Compound	Symmetry	Method	Result
Y₂GeRuO₈	C2, No. 5	DFT (r2SCAN)	ΔE to next VB (same spin) 0.45 eV
Nb3I7Cl	P3m1	r2SCAN+rVV10	ΔE to next VB (same spin) 0.64 eV
RbCoTiS₃	P2₁/m, No. 11	DFT (r2SCAN)	ΔE to next VB (same spin) 0.22 eV
Cs₂PbCrCl₆	I4/m, No. 87	r2SCAN+U+rVV10	ΔE to next VB (same spin) 1.13 eV
C₃₂H₂₈Br₂CuN₄	P1̄, No. 2	r2SCAN+rVV10	ΔE to next VB (same spin) 0.30 eV; energy distance to the opposite-spin VBM 0.29 eV
Cs3Cr2Br9	P63/mmc	r2SCAN+U+rVV10	ΔE to next VB (same spin) 0.00 eV
SrRuO₃	Cmcm, No. 63	DFT (r2SCAN)	ΔE to next VB (same spin) 0.00 eV
Li2Mn(SO4)2	P21/c	r2SCAN+U	ΔE to next VB (same spin) 0.13 eV
Sr2Fe2As2N	C2/m	DFT (r2SCAN)	ΔE to next VB (same spin) 0.00 eV
MnAl2Te4	Fd-3m	r2SCAN+rVV10	ΔE to next VB (same spin) 0.42 eV
Sr₂CrSnO₆	P4/mmm, No. 123	r2SCAN+U	ΔE to next VB (same spin) 0.13 eV
KMoCl6	C2/c	r2SCAN+U+rVV10	ΔE to next VB (same spin) 0.36 eV
La2CoSnO6	C2/m	r2SCAN+U	ΔE to next VB (same spin) 0.02 eV
6H-SrMnO₃	P6₃/mmc, No. 194	r2SCAN+U	ΔE to next VB (same spin) 0.04 eV
FrCuScF6	Imma	DFT (r2SCAN)	ΔE to next VB (same spin) 0.63 eV
Zn₂Fe₂OTe₃	P4̄m2, No. 115	DFT (r2SCAN)	ΔE to next VB (same spin) 0.00 eV